At the r2SCAN+rVV10 level, K2AuTaSe4 (Fddd) shows a nearest neighbours (Ta–Se) of 2.42 Å, a nearest neighbours (Au–Se) of 2.62 Å and a nearest neighbours (K–Se) of 3.40 Å.